crystal	case	method	remark	result
W_6/m-HfO<sub>2</sub>(-111) (clean surface)	most stable configuration found, no reaction with the surface	r2SCAN+rVV10	this method missed its lab check	energy per atom relative to the bulk metal 2.91 eV; E<sub>b</sub>/n relative to isolated gas-phase atoms (positive = bound) 5.44 eV
5-atom Co cluster on α-cristobalite SiO<sub>2</sub>(101) at 4.9 F nm⁻²	most stable configuration found, no reaction with the surface	r2SCAN+rVV10	this method missed its lab check; rests on an intact structure that is metastable against reacting with the surface; the reference is hcp Co, though this method puts fcc lower	energy per atom relative to the bulk metal 2.51 eV
Cu2 cluster on freestanding monolayer MoS<sub>2</sub> with one in 16 top S atoms missing	most stable configuration found, no reaction with the surface	r2SCAN+rVV10	this method missed its lab check; a much lower form may have been missed	energy per atom relative to the bulk metal 1.20 eV; E<sub>b</sub>/n relative to isolated gas-phase atoms (positive = bound) 2.93 eV
3-atom Mo nanocluster on the CH<sub>3</sub>-capped Si(111) surface, one CH<sub>3</sub> per top Si atom	most stable configuration found, no reaction with the surface	PBEsol	the same calculation in r2SCAN+rVV10 missed its lab check; rests on an intact structure that is metastable against reacting with the surface	energy per atom relative to the bulk metal 4.29 eV; E<sub>b</sub>/n relative to isolated gas-phase atoms (positive = bound) 2.83 eV
Pd_4/TiN(111)-Ti (clean surface, Ti-terminated)	most stable configuration found, no reaction with the surface	RPBE	the same calculation in r2SCAN+rVV10 missed its lab check; a larger cell may hold a lower, longer shape; the slab's magnetism may be an artefact; this method wrongly makes the bulk metal magnetic	energy per atom relative to the bulk metal -1.00 eV
supported W_6 cluster on NH<sub>2</sub>- and NH-covered β-Si<sub>3</sub>N<sub>4</sub>(10-10) (4.5 and 4.5 per nm², respectively)	most stable configuration found, no reaction with the surface	r2SCAN+rVV10	this method missed its lab check; rests on an intact structure that is metastable against reacting with the surface	energy per atom relative to the bulk metal 3.28 eV; E<sub>b</sub>/n relative to isolated gas-phase atoms (positive = bound) 5.08 eV; splitting energy into 4-atom + 2-atom adsorbed clusters 6.91 eV; splitting energy into 3-atom + 3-atom adsorbed clusters 7.39 eV
supported Al_6 cluster on a single layer of WSe<sub>2</sub>	most stable configuration found, no reaction with the surface	r2SCAN+rVV10	this method missed its lab check	energy per atom relative to the bulk metal 1.42 eV; E<sub>b</sub>/n relative to isolated gas-phase atoms (positive = bound) 2.32 eV; splitting energy into 4-atom + 2-atom adsorbed clusters 3.02 eV; splitting energy into 3-atom + 3-atom adsorbed clusters 3.56 eV